Computed values

MgB2C2 in Pnnm, #58, neutral B monovacancy (VB), calculated in a cell of 60 atoms | DFT-r2SCAN | net spin moment of the cell: 1 μB | largest spin moment on one atom: 0.234 μB
Ga2Si2O7 in P2_1/c, #14, Pb replacing Ga (PbGa), on 1 of 8 sublattice sites | r²SCAN+rVV10 | net spin moment of the cell: 1 μB | largest spin moment on one atom: 0.194 μB